Computed values

- hydroxylated monoclinic ZrO2(-111), with 4.5 bridging OH per nm², surface Zr atom (bonded to 6 O, and to Cl of the adsorbate; 1.6 Å below the adsorbate-free surface's top heavy atom) beside reacted SOCl2 (split into OS (on O and Zr), HCl (with H from the slab, on Zr) and Cl (on Zr)), coverage 0.75 per nm²: PBEsol ΔSCF on r2SCAN+rVV10 geometries (remark: its lab check passed, but had no case like this; other products may be lower; less sure for a transition metal in a compound) zirconium 3d5/2 core-electron binding energy shift (ΔCEBE) from the same level in the substrate -0.21 eV
- H₃PO₄-assisted aqueous hydrolysis of the Si-Si bond of SiH(OH)-Si on a cage edge, in a ten-atom silicon cluster model capped with H mimicking a (100) face, 3 further explicit waters, etchant at 1 mol/L, associative path: ωB97M-V/SMD//B3LYP-D4 (remark: this method missed its lab check) relative Gibbs energy of the pre-reactive complex (25 °C, separated reactants as zero) 10.9 kJ/mol, Gibbs free energy of the first intermediate (adduct) relative to the separated reactants at 25 °C 89.6 kJ/mol, Gibbs free energy of TS2 (Si–Si bond cleavage) relative to the separated reactants at 25 °C 93.6 kJ/mol, Gibbs free energy change at 25 °C from the separated reactants to the second intermediate, with the bond broken and a new group bonded to the central atom 77.5 kJ/mol, ΔG(separated reactants → TS3) at 25 °C with 2 H transfers in TS3 78.0 kJ/mol, free energy of the product complex with respect to the isolated reactants at 25 °C -51.2 kJ/mol
- hydroxylated α-Al2O3(0001), with 15.3 bridging OH per nm², reaction O-H* + InEt3 → O-InEt2* + C2H6 (first ligand exchange), 1.37 nm² cell: transition-state theory on r2SCAN+rVV10 (remark: this method missed its lab check on barriers) log10(kf/s⁻¹) at 100 °C starting from the adsorbed pre-reaction complex 0.1, log10(kf/s⁻¹) at 200 °C starting from the adsorbed pre-reaction complex 2.8, log10(kf/s⁻¹) at 300 °C starting from the adsorbed pre-reaction complex 4.5, log10(kf/s⁻¹) at 400 °C starting from the adsorbed pre-reaction complex 5.7
- tantalum(IV) carbide (TaC) (space group Fm3̄m, cubic), Sb diffusion via vacancies, on Ta's site, paired with a vacancy of Ta, rich limits set by the pure elements or spontaneous vacancies, ignoring other compounds: PBEsol on r2SCAN geometries (remark: the same calculation in r2SCAN missed its lab check; diffusion in real samples may be far faster) activation energy of diffusion with equilibrium vacancies, Ta-rich 8.54 eV, activation energy of diffusion with equilibrium vacancies, C-rich 8.11 eV